[RPBE//r2SCAN+rVV10] α-AlF3(01-12) at its sixfold site, ligand transfer F* + BBr3 → Br* + BFBr2, which hands Br to a top Al atom (originally bonded to 6 F), 1.92 nm² cell (remark: not checked against measurements): adsorption energy before reaction (negative if bound) = 0.24 eV, reaction energy (from the separated reactants to the separated products) = -0.14 eV, reaction energy (from the separated reactants to the adsorbed products, before desorption) = -0.02 eV, desorption energy of the gaseous product = -0.12 eV
[PBEsol on HSE06 geometries] wurtzite GaN [P63mc], Au on Ga's site, charge 0, spin 1, about Cs symmetry, nucleus: Ga with 4 N at 1.93 to 1.96 Å, 3.12 Å from the atom with the most spin, mean of 2 alike (remark: the ground state is unsure): quadrupole coupling eQVzz/h of ⁶⁹Ga = 6.03 MHz, net spin on the atom (in its Voronoi cell) = 0.007 electrons
[hybrid DFT (HSE06)] zinc-blende gallium arsenide, Cr substituting for Ga, charge 0, spin 3/2, about C3v symmetry, nucleus: Ga with 4 As at 2.45 to 2.47 Å, 3.99 Å from the atom with the most spin, mean of 6 alike (remark: the isotropic part lacks core polarization): principal ⁶⁹Ga hyperfine value (smallest in size) = 20.5 MHz, principal ⁶⁹Ga hyperfine value (middle in size) = 20.9 MHz, principal ⁶⁹Ga hyperfine value (largest in size) = 21.7 MHz
[LAK with a full core hole on r2SCAN geometries] amorphous InGaZnO_x (In/Ga/Zn molar ratio 3/2/1), O atom (neighbours Ga at 1.88 Å (which has 4 O), Ga at 1.95 Å (3 O), Zn at 2.01 Å (5 O), In at 2.32 Å (5 O); 2.52 Å from the defect) at an O vacancy (charge 0; the missing O was bonded to 2 In, 1 Ga and 1 Zn; nearest metals Zn at 1.5 Å, Ga at 1.7 Å, In at 2.2 Å, In at 2.7 Å and In at 3.2 Å), 1 eV broadening, energy scale calibrated to ZnO's measured peak (remark: such values missed their lab check; a learned potential made the glass): onset of the O K-edge absorption (where the cross-section reaches 0.25 Mb) = 531.91 eV, centroid of the O K-edge absorption (over 528 to 548 eV) = 538.59 eV, peak energy of the O K-edge absorption (1st of 2 peaks) = 535.6 eV, peak energy of the O K-edge absorption (2nd of 2 peaks) = 540.2 eV
[HSE06 ΔSCF on r2SCAN+rVV10 geometries] bare monoclinic HfO2(-111), C atom (in C6H18HfN3; bonded to 3 H and N; one of 6 alike) of the adsorbed product of the step Hf(NMe2)4 → Hf(NMe2)3* + NMe2*, coverage 0.76 per nm² (remark: not checked against measurements; the product may have lower forms): core-level C 1s binding-energy shift (relative to C bonded to 3 H and N in gaseous Hf(NMe2)4, a mean over 8 such atoms) = 0.06 eV
[hybrid DFT (HSE06)] wurtzite aluminum nitride [P6₃mc, No. 186], Be substituting for Al paired with a H interstitial defect, in its lowest form at each charge (remark: the pair may not be bound; not checked against measurements): lowest principal value of the elastic dipole (positive if it expands the crystal) (charge -2, Fermi level at the valence band top) = -8.0 eV, middle principal value of the elastic dipole (positive if it expands the crystal) (charge -2, Fermi level at the valence band top) = 6.2 eV, highest principal value of the elastic dipole (positive if it expands the crystal) (charge -2, Fermi level at the valence band top) = 6.6 eV
[r2SCAN-D4/SMD//B3LYP-D4] reaction of the silicon oxynitride model cluster Si(OSiH₃)₃-NHSiH₃ with aqueous H₂F₃⁻ to break the Si–N bond, 3 further explicit waters, etchant at 1 mol/L, associative path (remark: this method missed its lab check; ωB97M-V's Si-N barriers are far below those from measured etch rates): Gibbs energy barrier at 25 °C (largest rise from the reactants or any minimum reached first) = 43.4 kJ/mol, log10 of the Eyring rate per bond in s⁻¹ (25 °C, 1 mol/L of etchant) = 5.2
[hybrid DFT (HSE06)] 4H-silicon carbide, As substituting for Si paired with vanadium substituting for Si, 4H polytype, charge 0, spin 1, on the hexagonal site of Si and the quasi-cubic site of Si, about Cs symmetry, nucleus: Si with 4 C at 1.84 to 1.90 Å, 3.1 Å from the atom with the most spin, mean of 2 alike: net spin on the atom (in its Voronoi cell) = 0.008 electrons, net s spin on the atom (in its PAW sphere) = 0.003 electrons, net p spin on the atom (in its PAW sphere) = 0.004 electrons
[one-shot HSE06 on r2SCAN+rVV10 orbitals and geometries] a free-standing (101) film of 6 cation layers cut from tetragonal (P42/nmc) ZrO2, indexed on a 3.6 × 3.6 × 5.2 Å cell, bare, doped with 2 Sc for Zr and 1 O vacancy per 45 Å² cell, dopants in the outermost cation layer (remark: the same calculation in r2SCAN+rVV10 missed its lab check; the doped film is only metastable with the dopants in the middle; includes a rearrangement of a face with the dopants in the middle): segregation energy from the film's middle (negative if favorable) = -0.479 eV per Sc
[DFT (r2SCAN)] BAs (F-43m) with Be on 3.12% of the B sites (1.1×10²¹ cm⁻³), periodic array of neutral dopants, at the undoped r2SCAN lattice (remark: not checked against measurements): change from spin-orbit coupling in the Fermi level's depth in the band (undoped host with as many holes in rigid bands) = 0.064 eV
[harmonic transition-state theory on RPBE//rev-vdW-DF2] SiH₄* + F* → SiH₃* + HF* over Ru(0001) at an F precoverage of 11.8 per nm², 1.02 nm² cell (remark: the barrier may be too high, as the path starts above the reactants' lowest state; only an estimate, as no saddle converged): log10 of the forward rate constant in s⁻¹ (200 °C, per site at unit coverages) = -4.5, log10 of the forward rate constant in s⁻¹ (300 °C, per site at unit coverages) = -1.4, log10 of the forward rate constant in s⁻¹ (400 °C, per site at unit coverages) = 0.8
[DFT (r2SCAN)] amorphous Ga-Zn oxide (Ga:Zn = 2:1), Ga atom (bonded to 4 O; 2.77 Å from the defect) at interstitial H (charge +1; as a hydroxyl; nearest metals Ga at 2.4 Å, Zn at 2.5 Å, Zn at 2.6 Å, Ga at 2.8 Å and Ga at 3.1 Å) (remark: such values missed their lab check; a learned potential made the glass): quadrupole coupling C_Q of ⁷¹Ga = 18.2 MHz, field-gradient asymmetry η = 0.84
[HSE06 ΔSCF on r2SCAN+rVV10 geometries] hydroxylated monoclinic ZrO2(-111), with 4.5 bridging OH per nm², surface Zr atom (bonded to 6 O, and to O of the adsorbate; 1.3 Å below the adsorbate-free surface's top heavy atom) beside reacted SOCl2 (split into OS (on O and Zr), HCl (with H from the slab, on Zr) and Cl (on Zr)), coverage 0.75 per nm² (remark: its lab check passed, but had no case like this; other products may be lower; less sure for a transition metal in a compound): core-level Zr 3d5/2 binding-energy shift (relative to the substrate's own line) = 0.37 eV
[r2SCAN+rVV10//rev-vdW-DF2] elementary step SiHCl₃(ads) → SiHCl₂(ads) + Cl(ads) on CsCl-structured RuSi(110) terminated by both Ru and Si, at CO precoverage of 6.2 nm⁻², 0.97 nm² cell (remark: not checked against measurements; the surface itself rearranges): reaction energy (each species adsorbed separately) = -0.69 eV
[r2SCAN+rVV10] BPSG with an atomic ratio B:P:Si = 3:2:14 (modeled as Si₂₈B₆P₄O₇₅), reaction Si-O + HBr → Si-Br + H-O of one molecule with one Si-O bond, at one 1.63 Å bond picked as typical, with the attacked Si bonded to 4 O, and the leaving O to 2 Si at an angle of 141° to the bond (remark: not checked against measurements; the glass is a bond-switching model): energy of the molecule beside the bond before it reacts (relative to the free gas and the empty glass) = -0.08 eV
[HISS] V_O near the orthorhombic Hf₀.₅Zr₀.₅O₂(100)/amorphous Al₂O₃ interface, 2.1 Å into the orthorhombic Hf0.5Zr0.5O2 from interface 1, at a site bonded to 2 Hf + 1 Zr (remark: one site in one model; a metastable level in HSE06; the same calculation in HSE06 missed its lab check): transition level above valence band of orthorhombic Hf0.5Zr0.5O2 (0/-1) = 6.28 eV, transition level above valence band of orthorhombic Hf0.5Zr0.5O2 (-1/-2) = 5.96 eV
[HSE06 on r2SCAN geometries] amorphous In-Ga-O with In:Ga = 1:5, Ga atom (bonded to 4 O and 1 H; to 4 O without the defect; 1.79 Å from the defect) at an O vacancy holding one H (charge -1; as H on metal; the missing O was bonded to 3 Ga; nearest metals Ga at 1.8 Å, Ga at 1.8 Å, Ga at 2.6 Å, Ga at 3.4 Å and Ga at 3.5 Å) (remark: such values missed their lab check; a learned potential made the glass; metals trap two of the electrons, and in HSE06 such forms are almost never as stable as charge +1; includes a lasting rearrangement of the glass): quadrupole coupling C_Q of ⁷¹Ga = 24.4 MHz
[DLPNO-CCSD(T)/CBS//B3LYP-D4 plus ωB97M-V/SMD solvation] breaking of the Si-O bond of Si(OH)₃-OH with H₃PO₄ as the aqueous etchant, no further explicit waters, etchant at 1 mol/L, an alternative to the lowest path found, associative path (remark: this method missed its lab check): Gibbs energy barrier at 25 °C (largest rise from the reactants or any minimum reached first) = 65.4 kJ/mol
[DFT (r2SCAN)] amorphous Ga-Zn-O with Ga:Zn = 1:1, Ga atom (bonded to 5 O; 2.76 Å from the defect) at interstitial H (charge +1; as a hydroxyl; nearest metals Ga at 2.3 Å, Zn at 2.4 Å, Zn at 2.5 Å, Ga at 2.7 Å and Ga at 2.8 Å) (remark: not checked against measurements; a learned potential made the glass; without the cell's charged background, about 0.2 eV higher per unit of positive charge; with the core hole its sign may differ): initial-state Ga 1s binding-energy shift (relative to its element's mean in the defect-free film) = 0.02 eV, initial-state Ga 1s binding-energy shift (relative to the same atom without the defect) = 0.22 eV
[r2SCAN ΔSCF] amorphous Ga-Zn-O with Ga:Zn = 1:2, O atom (neighbours Ga at 1.87 Å (which has 4 O), Ga at 1.88 Å (4 O), Ga at 1.91 Å (4 O)), defect-free, quenched sample 3 (remark: not checked against measurements; a learned potential made the glass): core-level O 1s binding-energy shift (relative to its element's mean in the defect-free film) = 1.04 eV
[LC-ωPBE-D3(BJ)/SMD//B3LYP-D4] the aqueous cleavage of the Si-F bond of Si(OH)3-F by water, 6 further explicit waters, in pure water, associative path (remark: this method missed its lab check; in ωB97M-V/SMD it lies below a neighboring minimum, so is no barrier from that side): Gibbs energy of the second transition state relative to the separated reactants (H transfer, 25 °C) = 35.6 kJ/mol
[PBE0-D3(BJ)/SMD//B3LYP-D4] OH⁻-induced Ge-H bond rupture in the Ge(GeH₃)₃-H germanium cluster, with N(CH₃)₄⁺, in water, 3 further explicit waters, etchant at 1 mol/L, its parts already together, an alternative to the lowest path found, direct path with no adduct (remark: this method missed its lab check; ωB97M-V's barriers for Ge and SiGe are far above those from measured etch rates): Gibbs energy barrier at 25 °C (largest rise from the reactants or any minimum reached first) = 119.1 kJ/mol
[r2SCAN on r2SCAN+rVV10 geometries] hydroxylated wurtzite ZnO(0001), with 5.6 bridging OH per nm², surface O atom (bonded to H and 2 Zn; accepting an H bond from O; 0.2 Å above the adsorbate-free surface's top heavy atom) beside reacted ZnEt2 (split into C2H5Zn (on O) and C2H5 (on Zn)), coverage 0.92 per nm² (remark: the slab has an unscreened polarization field; other products may be lower): Bader charge of O (ground state) = -1.28 e, Bader charge of O (with the core hole, counting its charge) = -0.80 e
[ωB97M-V/SMD//B3LYP-D4] Si–N bond breaking mediated by two HF in the SiCN model compound Si(CH₃)(OH)₂-NHSiH₃ in water, 3 further explicit waters, etchant at 1 mol/L, its parts already together, associative path (remark: this method missed its lab check): electronic energy of the reactant complex relative to the separated reactants = -53.9 kJ/mol, electronic energy of the first transition state relative to the separated reactants (Si-F forms) = -28.5 kJ/mol, electronic energy of the intermediate relative to the separated reactants (adduct) = -80.1 kJ/mol, electronic energy of the second transition state relative to the separated reactants (Si-N breaks) = -70.7 kJ/mol, electronic energy of the product complex relative to the separated reactants = -115.5 kJ/mol
[r2SCAN+rVV10] hydroxylated beta-Ga₂O₃ (010) surface with 5.8 terminal and 5.8 bridging OH groups per square nanometre, reaction O-H* + ZnCl2 → O-ZnCl* + HCl (first ligand exchange), 1.37 nm² cell (remark: this method missed its lab check on barriers; a higher saddle may lie on the way; a lower path may exist; the saddle covers only a later part of the step; the saddle covers only part of the step): reverse barrier (from the adsorbed products) = 0.59 eV
[LAK on r2SCAN geometries] amorphous In-Zn-O with In:Zn = 2:1, O atom (bonded to 3 In and 1 Zn; 3.59 Å from the defect) at an O vacancy holding one H (charge +1; as H on metal; the missing O was bonded to 3 In and 1 Zn; nearest metals Zn at 2.0 Å, In at 2.1 Å, In at 2.2 Å, In at 2.8 Å and In at 3.5 Å) (remark: such values missed their lab check; a learned potential made the glass; the sign means little, as η is near 1): quadrupole coupling C_Q of ¹⁷O = 2.66 MHz
[HSE06 on r2SCAN geometries] amorphous InGaZnO_x (In/Ga/Zn molar ratio 3/1/1), O atom (bonded to 4 In; 2.53 Å from the defect) at an O vacancy with one H 3.4 Å away (charge -1; as H on metal; the missing O was bonded to 2 In, 1 Ga and 1 Zn; the metals nearest to the vacant site are In at 1.9 Å, In at 1.9 Å, In at 2.5 Å, Zn at 2.5 Å and Ga at 3.3 Å) (remark: such values missed their lab check; a learned potential made the glass; metals trap two of the electrons, and in HSE06 such forms are almost never as stable as charge +1): quadrupole coupling C_Q of ¹⁷O = -3.87 MHz
[ωB97X-D3(BJ)] the gas-phase oxidative addition Pt(CH3)2 + PH3 → PtH(CH3)2(PH2): Hirshfeld charge on the Pt in the first reactant = 0.17 e, P-H distance (reacting bond in the second reactant) = 1.42 Å, P-H Mayer bond order (reacting bond in the second reactant) = 0.98, Hirshfeld charge on the P in the second reactant = 0.02 e
[DFT (r2SCAN)] diamond-cubic germanium [Fd-3m, No. 227], substitutional Si paired with a F interstitial defect, in its lowest form at each charge: relaxation volume (charge -1, Fermi level at the valence band top) = 4.2 Å³, relaxation volume (charge -1, Fermi level at the conduction band bottom) = -3.3 Å³, slope of the formation energy with tensile biaxial strain in the (001) plane (charge -1, Fermi level at the valence band top) = -24 meV/%, slope of the formation energy with tensile strain under uniaxial stress along [110] (charge -1, Fermi level at the valence band top, minimum over orientations) = -23 meV/%, slope of the formation energy with tensile strain under uniaxial stress along [110] (charge -1, Fermi level at the valence band top, maximum over orientations) = -1 meV/%
[DFT-PBEsol] NbAl₃ (niobium trialuminide) [I4/mmm, No. 139], D022 structure, under a constant hydrostatic tension of 2 GPa, in tension along [100], other stresses relaxed, stress and strain counted from the hydrostatic state (remark: not checked against measurements; in r2SCAN an instability sets in before the peak): ideal tensile strength (first peak of the true stress) = 20.9 GPa, engineering tensile strain at the peak stress = 14.5 %
[transition-state theory on rev-vdW-DF2//r2SCAN+rVV10] α-cristobalite SiO2(101) with 4.9 single silanols per nm², reaction O-H* + FeCp2 → O-Fe(C5H5)* + CpH (first ligand exchange), 1.63 nm² cell (remark: r2SCAN+rVV10 missed its lab check on barriers; a higher saddle may lie on the way; a spin crossing wasn't calculated; a structure isn't fully relaxed; its electronic state is in doubt; the path was followed in a higher electronic state): log10 of the rate constant of crossing the barrier in s⁻¹ (from the adsorbed state, 100 °C) = -18.7, log10 of the rate constant of crossing the barrier in s⁻¹ (from the adsorbed state, 200 °C) = -11.9, log10 of the rate constant of crossing the barrier in s⁻¹ (from the adsorbed state, 300 °C) = -7.5, log10 of the rate constant of crossing the barrier in s⁻¹ (from the adsorbed state, 400 °C) = -4.4
[DFT (r2SCAN)] substitutional Cu (for Sc) at the Al₃Sc(111)/Si-terminated cubic SiC(111) (3C) coincidence interface, one solute atom per 1.16 nm², matched at 4:13 surface cells, rotated by 13.9°, SiC strained by 4.1% and 4.1% (remark: this method missed its lab check; an idealized interface, with no sites tried inside the SiC; the conductor would break within itself first): Rice-Wang change in the work of separation per solute atom (negative if embrittling) (solute on the Al3Sc fracture surface) = 0.84 eV, change in the work of separation per area (solute on the Al3Sc fracture surface) = 0.12 J/m²